First-principles data

Formula	Space group	System	Functional	Remark	Result
KNa2CuO2	No. 107	-	MACE-MPA-0 (machine-learned potential)	-	C44 0.94 GPa; Voigt-Reuss-Hill Poisson ratio ν_VRH 0.403
Mg2Zn3O5	No. 8	+1% strain applied along the [100] axis	LDA	-	strain energy per atom 0.531 meV/atom; uniaxial stress (+ tensile, − compressive) 1.649 GPa
BaSrReSnO6	No. 156	-	PBEsol	doubtful: it includes the strain energy of another functional's geometry	formation energy -1.99 eV atom⁻¹
HfZrO4	P-4m2	+1.2% biaxial strain in the (100) plane	AM05	-	calculated Eg (direct) 4.188 eV
KAg2Cl3	No. 71	-	PBEsol	-	formation energy -0.92 eV atom⁻¹
HgBe3S3Se	No. 156	-	MACE-MPA-0 (machine-learned potential)	-	C44 32.03 GPa; Voigt-Reuss-Hill Poisson ratio ν_VRH 0.289; longitudinal wave velocity of the polycrystalline aggregate 5.137 km/s; transverse wave speed cT in a polycrystalline solid 2.799 km/s; Debye characteristic temperature from elastic data 354.6 K
LaNbO4	No. 13	-	MACE-MPA-0 (machine-learned potential)	-	formation energy -3.27 eV atom⁻¹
In4PAs2Sb	Cm	-1.5% biaxial strain in the (001) plane	PBEsol	-	largest Sb–ligand distance in the first coordination shell 2.775 Å; (001) out-of-plane strain 1.415 %
pentlandite Co9S8	-	-3% [001] uniaxial strain, lateral dimensions fixed	LAK	-	DOS within ~0.4 eV of EF 0.405 states/eV per atom
CdHgS2	No. 115	-	LDA	-	volume 24.2 A^3/atom
HfTiC2	No. 123	-	r²SCAN	-	formation energy -1.04 eV atom⁻¹
Fe2Ni3	No. 164	biaxially strained by -1.5% in the (0001) plane	WC	-	calculated electronic band gap 0.00 eV